Calculated properties

Within PET-OMAD-S (machine-learned potential), Ca6PtAg (Amm2) is found to have a lowest optical phonon frequency at Γ (imaginary shown as negative) of 54.82 cm^-1.
Within HSE06, MgCd3Zn2Se6 (P3m1) (+0.8% biaxial strain in the (11-20) plane) is found to have an out-of-plane strain normal to (11-20) of -0.769 %.
Within r²SCAN+rVV10+SOC, Sn3Pb2Si3 (Amm2) (at 3 GPa) is found to have a volume per atom of 28.3 Å³/atom.
GaLuO3 (R32) was studied in r²SCAN+D3(BJ)-ATM, where its formation energy equals -2.88 eV atom⁻¹.
Within mBEEF, Ca2NiP (Amm2) is found to have a formation energy of -0.69 eV atom⁻¹.
Within HSEsol, Al3Ir2PdZr3 (P-62m) is found to have a calculated energy gap of 0.00 eV.
RbMgH2F (P4/mmm) (+1.5% uniaxial strain along [110]) was studied in r2SCAN, where its volume per atom equals 13.8 Å³/atom.
CdMn2ZrO6 (R3) was studied in PBEsol, where its formation energy equals -2.04 eV atom⁻¹.